Calculations on Pt$_3$Se [#63] (under 4 GPa pressure) with v2-sregTM yield a density of states within about 0.2 eV of the Fermi level of 0.664 states/eV per atom.
With SG4, we obtain for Ba4Pd [Fdd2] a density of states within about 0.2 eV of the Fermi level of 0.879 states/eV per atom.
Calculations on In$_2$B$_2$P$_3$As [#156] with vdW-DF-cx yield a density of states within about 0.2 eV of the Fermi level of 0.355 states/eV per atom.
Calculations on V$_4$Mo$_3$Ru$_2$ [#164] with r2SCAN meta-GGA yield a density of states within about 0.2 eV of the Fermi level of 0.666 states/eV per atom.
Calculations on TaPtSe$_4$ [#164] with r2SCAN meta-GGA yield a density of states within about 0.2 eV of the Fermi level of 0.359 states/eV per atom.
Calculations on TiPd$_2$Ag$_4$ [#12] with BLYP yield a density of states within about 0.2 eV of the Fermi level of 0.466 states/eV per atom.
With DFT (PBEsol), we obtain for VMoCo$_8$ [#83] a density of states within about 0.2 eV of the Fermi level of 1.396 states/eV per atom, a spin polarisation near the Fermi level of -21.80 %, a shear modulus (Hill average) of 114.4 GPa, a Young's modulus (Hill average) of 294.9 GPa, an elastic constant C11 of 355.3 GPa and an elastic constant C12 of 142.8 GPa.
With DFT (PBEsol), we obtain for delafossite PdCoO$_2$ (+2.4% [1-100]/[0001] shear strain) a density of states within about 0.2 eV of the Fermi level of 0.170 states/eV per atom, a mean Fermi velocity of 5.032 10⁵ m/s, an energy relative to the unstrained cell of 1.107 meV/atom and a shear stress of 1.458 GPa.
With HSE06 hybrid DFT, we obtain for Ti$_2$MnSe$_3$S$_3$ [#8] a density of states within about 0.2 eV of the Fermi level of 0.060 states/eV per atom, a spin polarisation near the Fermi level of 81.27 % and a largest spin moment on one atom of 3.577 μB.
Calculations on HfNb3C2P2 [P3m1] with vdW-DF3-opt1 yield a density of states within about 0.2 eV of the Fermi level of 0.248 states/eV per atom.
With MS-PBEl, we obtain for Pd$_2$Pt$_2$Al [#139] (uniaxial [100] strain of +1%) a density of states within about 0.2 eV of the Fermi level of 0.985 states/eV per atom.
Calculations on Ba$_2$ZnAl [#44] with r2SCAN meta-GGA (remark: doubtful: the k-mesh, or the interpolation on it, may be too coarse) yield a density of states within about 0.2 eV of the Fermi level of 0.715 states/eV per atom and a mean Fermi velocity of 3.871 10⁵ m/s.